{"formula": "NaSc(CO₃)₂", "sg": "R-3", "xc": "hybrid DFT (HSE06)", "calculated least direct gap [eV]": 6.27}
{"formula": "LiCaBi", "sg": "Pnma", "xc": "hybrid DFT (HSE06)", "calculated least direct gap [eV]": 1.10}
{"formula": "Fe₂Se₃", "sg": "Imm2", "xc": "DFT (r2SCAN)", "calculated least direct gap [eV]": 0.86}
{"formula": "RbLi₃BeO₃", "sg": "Cmcm", "xc": "hybrid DFT (HSE06)", "calculated least direct gap [eV]": 5.96}
{"formula": "Rb2NaTlF6", "sg": "Fm-3m", "xc": "hybrid DFT (HSE06)", "calculated least direct gap [eV]": 5.69}
{"formula": "LaAgZnAs₂", "sg": "P3m1", "xc": "hybrid DFT (HSE06)", "calculated least direct gap [eV]": 0.82}
{"formula": "Cs₅Zr₂I₂F₁₁", "sg": "I4/mmm", "xc": "hybrid DFT (HSE06)", "calculated least direct gap [eV]": 4.63}
{"formula": "CoF2", "sg": "P-3m1", "xc": "r2SCAN+U", "calculated least direct gap [eV]": 3.88}